According to r2SCAN+D3(BJ)-ATM, ordered Ta$_{0.75}$Nb$_{0.25}$NO [No. 1] (remark: doubtful: it includes the strain energy of another functional's geometry) has an energy of mixing from TaNO and NbNO in the P21/c structure of 0.261 meV/atom.
According to LDA, marcasite-type RuN$_2$ (uniaxially strained by +4.5% along [001]) has a volume of 9 Å³/atom.
At the r2SCAN level, NbWSe4 [Cm] (constrained to the NbWTe4 lattice) shows a density of states within about 0.2 eV of the Fermi level of 0.474 states/eV per atom.
According to revPBE0, ordered MgSe$_{0.5}$Te$_{0.5}$ [No. 156] (pressurized to 1.5 GPa) has a volume of 29 Å³/atom.
According to SevenNet-0 (machine-learned potential), Ba3As3P3N8O6 [P1] has a shear modulus (Hill average) of 35.86 GPa, a Young's modulus (Hill average) of 91.22 GPa, a highest zone-centre vibration of the computed cell of 1103 cm⁻¹, an energy of mixing from Ba3P6N8O6 and Ba3As6N8O6 in the P-3 structure of -1.975 meV/atom, a Poisson's ratio (Hill average) of 0.272 and a longitudinal speed of sound in a polycrystal of 4.971 km/s.
At the PBEsol level, Be2Sn2PAs3 [C2] (+1.5% biaxial strain in the (001) plane) (remark: without LO-TO splitting) shows a top optical phonon of 539 cm-1.
At the r2SCAN level, Ca3BAsO3 [P63/mmc] shows a volume of 17 Å³/atom.
According to vdW-DF3-opt2, OsOCl$_2$ [No. 71] has a density of states within about 0.2 eV of the Fermi level of 0.226 states/eV per atom and a mean Fermi velocity of 7.923 10⁵ m/s.
At the r2SCAN-L level, pyrite-type GeN$_2$ (+1.5% (001) biaxial strain, out-of-plane dimension fixed) shows an energy relative to the unstrained cell of 6.149 meV/atom and a mean in-plane stress, positive in tension of 8.394 GPa.
At the HSE06 level, ordered Mg$_{0.6}$Zn$_{0.4}$S$_{0.6}$Se$_{0.4}$ [No. 8] shows a highest zone-centre vibration of the computed cell of 362.4 cm⁻¹ and an energy of mixing from Zn5S3Se2 and Mg5S3Se2 in the Cm structure of 17.37 meV/atom.
According to SCAN, Ba$_2$Ag$_2$SeTeCl$_2$ [No. 99] (remark: doubtful: it includes the strain energy of another functional's geometry) has an energy of formation of -1.7 eV/atom.
At the HSE06 level, Cs$_2$Pd$_3$Se$_4$ [No. 69] shows a calculated smallest direct gap of 2.214 eV.